Q: What does DFT-r2SCAN give for K₃MoN₃ (Cmcm, no. 63)?
A: The volume is 19.7 Å³ per atom.

Q: What does DFT-r2SCAN give for BiNbO₄ (Cc, no. 9)?
A: The shear modulus is 20 GPa and the Young's modulus is 46 GPa.

Q: What does DFT-PBEsol give for ScCo6Ga6 (Immm)?
A: The density is 8.17 g/cm³, the energy above competing phases is 23 meV/atom and the states at Fermi level is 1.14 per eV per atom.

Task: estimate the DFT-r2SCAN result for L12 ZrIr₃.
Answer: density 17.92 g/cm³, energy above competing phases -129 meV/atom, cohesive energy 7.57 eV/atom and states at Fermi level 0.63 per eV per atom

Q: What does r2SCAN+rVV10 give for La₂Sn₂O₅ (Cmme, no. 67)?
A: The calculated least direct gap is 1.70 eV.

Task: estimate the r2SCAN+U result for Fe3GaO6 (R3).
Answer: net magnetic moment 0.50 μB per atom

Task: estimate the DFT-r2SCAN result for MgBeO₂ (Pmn2₁, no. 31).
Answer: volume 8.3 Å³ per atom

Q: What does r2SCAN+U give for ZnFeInO₄ (P2/m, no. 10)?
A: The density is 6.00 g/cm³.

Task: estimate the DFT-r2SCAN result for TiTa3N6 (Cm).
Answer: density 9.19 g/cm³, energy above competing phases 58 meV/atom, cohesive energy 7.08 eV/atom and states at Fermi level 0.10 per eV per atom

Q: What does r2SCAN+rVV10 give for Cd₅Se₄S (P3m1, no. 156)?
A: The density is 5.45 g/cm³, the energy above competing phases is 5 meV/atom and the cohesive energy is 2.79 eV/atom.

Task: estimate the DFT-r2SCAN result for LaMnFeCrN₄ (P1, no. 1).
Answer: volume 12.7 Å³ per atom

Q: What does LAK give for ZnSi₃P₂ (I-4, no. 82)?
A: The formation energy is -0.28 eV per atom.